Simulation summary

When PdPt₃Ni₄Ge₂Ti₂ in I4mm, #107 is calculated with DFT (r2SCAN) (remark: doubtful: the cell and its end members may not have kept one structure), the ΔH_mix relative to Pd₂Ni₂GeTi (P4mm) and Pt₂Ni₂GeTi (P4mm) is -21.21 meV per atom.